Simulation summary

chalcopyrite AgAlSe2 in I-42d, holes | HSE06 with spin–orbit coupling | thermopower at 900 K for a doping level of 1e+18 cm⁻³: 766 μV K⁻¹ | thermopower at 900 K for a doping level of 1e+19 cm⁻³: 568 μV K⁻¹ | thermopower at 900 K for a doping level of 1e+20 cm⁻³: 372 μV K⁻¹ | thermopower at 900 K for a doping level of 1e+21 cm⁻³: 186 μV K⁻¹